| Compound | Space group | System | Theory | Remark | Result |
|---|---|---|---|---|---|
| Sr2MgRh4As3 | C222 | Sn substituting for As (4-fold site), 1 in 9 | r2SCAN meta-GGA | - | a-axis length 5.916 angstrom; unit-cell parameter b 5.905 angstrom; lattice parameter c 10.84 angstrom; ⟨d⟩ from the doped site to its 4 NNs 2.807 angstrom; per-atom volume change ΔV/V0 1.147 % |
| rhombohedral MgCd4Te5 | R3m | tellurium-site selenium (SeTe) (site 5 of 5), site fraction 1/20 | HLE16 | - | computed largest energy gap near the Fermi level 1.710 eV; computed energy of the lowest unoccupied state relative to the highest occupied state 1.710 eV |
| beta-WB (100) surface | Cmcm | slab thickness = 7.9 Å | DFT (PBEsol) | - | mean density of states in a window of roughly ±0.2 eV centred on EF 0.519 states/eV per atom |
| Sn3Si13 | Cm | neutral Si vacancy (site 12 of 13), 48-atom cell, Si-rich | HSE06 hybrid DFT | doubtful: it includes the strain energy of another functional's geometry | formation enthalpy 1.55 eV |
| tetragonal Ti5In2Bi | I4/mmm | - | HISS | - | computed electronic band gap 0.00 eV |
| monoclinic FeAl2Cd4 | C2/m | - | WC | - | magnetic moment per atom 0.19 μ_B/atom |
| tetragonal MgLa2Si2 | P4/mbm | neutral lanthanum vacancy (VLa), relative to the pure elements, supercell of 30 atoms | PET-MAD-S 1.6 (machine-learned potential) | - | formation enthalpy 3.48 eV |
| orthorhombic MgVO3 | Cmcm | vanadium-site titanium (Ti_V), site fraction 1/6 | HSE06 hybrid DFT | doubtful | computed largest energy gap near the Fermi level 4.004 eV |
| tetragonal Y2FeAl4Ge2 | I4/mmm | neutral yttrium vacancy (VY), 36-atom supercell | r2SCAN meta-GGA | - | mean density of states in a window of roughly ±0.4 eV centred on EF 0.416 states/eV per atom |
| monoclinic MgZnSi2O6 | C2/c | - | r2SCAN+rVV10 | - | ΔEf -2.82 eV per atom |
| rhombohedral Ge3C | R-3m | - | MACE-MPA-0 (machine-learned potential) | - | lowest optical-branch frequency at the BZ center (negative for an imaginary mode) 28.81 cm^-1 |
| tetragonal Rh2Co3 (101) surface | I4/mmm | slab thickness = 7.7 Å | r2SCAN meta-GGA | - | mean density of states in a window of roughly ±0.2 eV centred on EF 1.107 states/eV per atom; spin polarisation in the vicinity of the Fermi level -46.11 %; largest local spin magnetic moment μ_spin 2.088 μ_B |
| trigonal BaMgZn2Ga2 | P-3m1 | neutral barium vacancy (VBa), 24-atom supercell | HSE06 hybrid DFT | - | mean density of states in a window of roughly ±0.4 eV centred on EF 0.359 states/eV per atom |
| tetragonal Co3Zn (110) surface | P4/mmm | slab thickness = 5.3 Å | SOGGA | - | surface energy 2.58 J/m2 |
| tetragonal TaCo4Al5 | P4/mmm | - | HSE06 hybrid DFT | doubtful: it includes the strain energy of another functional's geometry | ΔEf -0.42 eV per atom |
| Zr2Sn | I4/mcm | neutral Sn vacancy, 24-atom cell, Zr-rich | N12 | doubtful: it includes the strain energy of another functional's geometry | formation enthalpy 1.81 eV |